Simulation summary

Task: estimate the r2SCAN result for Ni3Sb2Te2 [C2/m, #12].
Answer: formation energy from the elements -0.21 eV atom⁻¹

Q: What does r²SCAN+rVV10 give for C12H17N3O2 [P-1, #2]?
A: The formation energy from the elements is -0.22 eV atom⁻¹.

Q: What does r²SCAN+rVV10 give for Tl2LaCeSe4 [P2/m, #10]?
A: The formation energy from the elements is -1.61 eV atom⁻¹.

Q: What does r²SCAN+U give for SrCuNi2F8 [Cmmm, #65]?
A: The formation energy from the elements is -2.60 eV atom⁻¹.

Q: What does r2SCAN give for BaCoGa6 [P4/mmm]?
A: The formation energy from the elements is -0.32 eV atom⁻¹.

Task: estimate the r²SCAN+rVV10 result for pentahydrite (MgSO4·5H2O).
Answer: formation energy from the elements -1.40 eV atom⁻¹

Q: What does r2SCAN give for MnCo6Al5 [Cmmm]?
A: The formation energy from the elements is -0.46 eV atom⁻¹.

Task: estimate the r2SCAN result for SrGa5 [I4/mmm, #139].
Answer: formation energy from the elements -0.38 eV atom⁻¹